Calculated properties

W6PtAl [Pm-3, cubic], +1.5% isotropic strain within the (001) plane by EAM (force field) -> elastic strain energy 13.13 meV/atom, average in-plane stress (σxx + σyy)/2 (tensile > 0) 8.291 GPa
Ga2NAs [P3m1, trigonal], +2.4% isotropic strain within the (0001) plane by DFT (r2SCAN) -> elastic strain energy 11.44 meV/atom, average in-plane stress (σxx + σyy)/2 (tensile > 0) 4.314 GPa
HgZn4S3Se2 [Cm, monoclinic], -2% isotropic strain within the (0001) plane by WC -> elastic strain energy 6.325 meV/atom, average in-plane stress (σxx + σyy)/2 (tensile > 0) -2.311 GPa
Ga2AsCl [Pmn21], +2% biaxial strain in the (001) plane by PET-MAD-S 1.6 (machine-learned potential) -> elastic strain energy 2.611 meV/atom, average in-plane stress (σxx + σyy)/2 (tensile > 0) 0.755 GPa